Calculated properties

## ReAlSi (Ibam, no. 72)
r2SCAN results
lightest principal electron mass: 0.33 mₑ
heaviest principal electron mass: 0.87 mₑ
electron effective mass for density of states calculations: 1.42 mₑ
CB to CB+1 separation ΔE at the CBM k-point: 1.46 eV
smallest splitting between the lowest and next conduction bands near the conduction band minimum: 0.21 eV
effective hole mass m_h* along the direction of smallest mass: 0.21 mₑ